| formula | space group | functional | calculated energy gap [eV] |
|---|---|---|---|
| TlC₂O₂ | C2/m, #12 | hybrid DFT (HSE06) | 2.8 |
| NaGeH(OH) | R-3m | DD-RSH-CAM with spin-orbit coupling | 2.7 |
| LiNi₂FeO₄ | I4/mmm, #139 | hybrid DFT (HSE06) | 3.5 |
| Y₂CBr₂ | P3̄m1, #164 | hybrid DFT (HSE06) | 1.5 |
| NiSnS | Pca2₁, #29 | hybrid DFT (HSE06) | 0.0 |
| BaC4O4 | C2/m | hybrid DFT (HSE06) | 3.8 |
| KZnSb | P6₃/mmc, #194 | hybrid DFT (HSE06) | 1.4 |
| K2TiMoO6 | R3m | an optimally tuned hybrid with spin-orbit coupling | 3.5 |
| BaCaCl₈ | C2/m, #12 | hybrid DFT (HSE06) | 4.2 |
| RbSeO₂F | Cmc2₁, #36 | hybrid DFT (HSE06) | 4.2 |
| LiRaBr3 | Pm-3m | r2SCAN+rVV10 | 4.3 |
| Be7NbO9F | P2 | DFT (r2SCAN) | 2.4 |
| LaMgAg₂ | Fm3̄m, #225 | DFT (r2SCAN) | 0.0 |
| NaAlS₂ | Cc, #9 | hybrid DFT (HSE06) | 4.4 |
| NaBi₃O₄I₂ | Cm, #8 | hybrid DFT (HSE06) | 2.7 |
| ScCu₂Si₂ | I4/mmm, #139 | r2SCAN+rVV10 | 0.0 |